Task: estimate the AM05 result for V2Mo3TiN6 (P3m1).
Answer: electronic density of states near the Fermi level (within about 0.4 eV) 0.459 states/eV per atom

Task: estimate the r2SCAN+rVV10 result for Al4AuNi7 (Pm).
Answer: V/N 11.8 A^3/atom

Q: What does DFT-r2SCAN give for AlHg7 (Fm-3m)?
A: The lattice constant a is 9.259 angstrom, the ρ is 11.97 g/cm³ and the average nearest-neighbour interatomic distance is 3.274 angstrom.

Q: What does DFT-PBEsol give for AuVF6 (R-3) (remark: doubtful)?
A: The static εr is 16.4.

Q: What does DFT-PBEsol give for Ag2Pd3 (P4/mmm)?
A: The V/N is 15.3 A^3/atom.

Task: estimate the DFT-PBEsol result for Ag3PdSc4 (P4/mmm).
Answer: V/N 18.8 A^3/atom

Task: estimate the mTASK result for wolframite-type WMgO4 (P2/c).
Answer: electron band mass 2.70 m_e

Q: What does DFT-HSE06 give for Cd3Sr2BaO6 (C2)?
A: The V/N is 18.3 A^3/atom.

Q: What does DFT-r2SCAN give for Ru8Pt (I4/mmm) (remark: doubtful: two programs disagree under PBEsol)?
A: The extinction coefficient at 589 nm is 6.109 and the extinction coefficient at 193 nm is 2.393.

Q: What does DFT-PBEsol give for CoPSe (P2_1/c) (under 12 GPa)?
A: The V/N is 13.5 A^3/atom.

Task: estimate the BEEF-vdW result for CaRb2H4 (I4/mmm).
Answer: enthalpy of formation -0.37 eV per atom

Task: estimate the r2SCAN-L result for Zr4GeCdC2 (P-6m2).
Answer: electronic density of states near the Fermi level (within about 0.2 eV) 0.471 states/eV per atom

Q: What does DFT-r2SCAN give for double perovskite UMgBa2O6 (+3% equibiaxial strain in (111), other strain components zero)?
A: The average nearest-neighbour interatomic distance is 2.286 angstrom, the shortest Ba nearest-neighbour distance is 2.985 angstrom and the distance from Ba to its farthest first-shell neighbor is 3.056 angstrom.

Q: What does SCAN+rVV10 give for BAl3AsSb3 (P3m1)?
A: The electronic density of states near the Fermi level (within about 0.2 eV) is 0.080 states/eV per atom.

Task: estimate the DFT-HSE06 result for Y2TaP3O (Immm).
Answer: enthalpy of formation -1.51 eV per atom

Task: estimate the PBEsol+D3(BJ) result for ordered Ba0.5Sr0.5O2 (C2/m).
Answer: V/N 15.0 A^3/atom